DFT results

When Mg2Cd2SSe3 [P3m1] is calculated with MACE-MPA-0 (machine-learned potential), the lowest zone-center optical phonon frequency (negative if imaginary) is 31.17 cm⁻¹.
We ran GGA-PBEsol on LiTaF6 [P42/mcm] and found that its lowest zone-center optical phonon frequency (negative if imaginary) is -143.5 cm⁻¹, its ⟨ε∞⟩ is 2.349, its n_avg (long-wavelength limit, mean over directions) is 1.532 and its optical anisotropy Δn (ne − no) is 0.000.
When intermetallic V₂Al [I4/mmm] is calculated with HSE, the lowest zone-center optical phonon frequency (negative if imaginary) is 284.3 cm⁻¹.
We ran SevenNet-l3i5 (machine-learned potential) on intermetallic CaNi₂Al [P4/mmm] and found that its lowest zone-center optical phonon frequency (negative if imaginary) is 136.2 cm⁻¹.
When C₁₆H₈N₂ [P1̄] is calculated with rVV10, the lowest zone-center optical phonon frequency (negative if imaginary) is 50.35 cm⁻¹.
When Sc4Co2Sn5 [C2/m] is calculated with GGA-PBEsol, the lowest zone-center optical phonon frequency (negative if imaginary) is 47.71 cm⁻¹.
We ran SevenNet-0 (machine-learned potential) on intermetallic CrIrCoSn [F4̄3m] and found that its lowest zone-center optical phonon frequency (negative if imaginary) is -26.55 cm⁻¹.
We ran MACE-MPA-0 (machine-learned potential) on TiPt2Al5 [P2/m] and found that its lowest zone-center optical phonon frequency (negative if imaginary) is 60.34 cm⁻¹.
We ran PET-MAD-S 1.6 (machine-learned potential) on MgNa₂SnSe₄ (magnesium sodium tin selenide) [I4̄] and found that its lowest zone-center optical phonon frequency (negative if imaginary) is 54.00 cm⁻¹.
When intermetallic Ag₇Cu [Cmmm] is calculated with r²SCAN, the lowest zone-center optical phonon frequency (negative if imaginary) is 59.38 cm⁻¹.
When MgPb3Se3Te [Pmm2] is calculated with MACE-MPA-0 (machine-learned potential), the lowest zone-center optical phonon frequency (negative if imaginary) is -129.8 cm⁻¹.
When intermetallic RuTi₄Al₅ [P4/mmm] is calculated with HSE, the lowest zone-center optical phonon frequency (negative if imaginary) is 82.31 cm⁻¹.